Computed values

r²SCAN+rVV10 predicts that tetragonal-phase (P4mm) BaTiO₃(001) with SrO-terminated SrIrO₃(001) top and bottom contacts shorted together (17 cation planes thick, ending in TiO2, cubic perovskite SrIrO3 strained to fit the film, abrupt single-domain model, planes counted from the interface that the polarization points away from) (remark: not checked against measurements) has an average Bader charge of the cations in cation plane 1 of 2.30 e, an average Bader charge of the cations in cation plane 2 of 1.56 e, an average Bader charge of the cations in cation plane 3 of 2.30 e, an average Bader charge of the cations in cation plane 4 of 1.56 e, an average Bader charge of the cations in cation plane 5 of 2.30 e and an average Bader charge of the cations in cation plane 6 of 1.56 e.
r²SCAN+rVV10 gives an inhibitor layer of (3-aminopropyl)triethoxysilane (bound by APTES → SiC9H22NO3* + H*, opening a bond of the surface) on amorphous Si₃N₄ with 4.3 NH₂ and 4.3 NH per 100 Å² of surface (1.16 nm² cell, 0.9 molecules per nm²) (remark: one patch of a glass that a learned potential made; sensitive to the site; the slab has a lower form; this layer may not form) a ⟨d(N–Si)⟩ for bonds to the surface of 1.72 Å, an average total Bader charge of the largest chemisorbed fragment of a molecule of -0.82 e and a supercell dipole moment change from the uninhibited surface, positive when the positive end points to the vacuum of 0.18 e Å.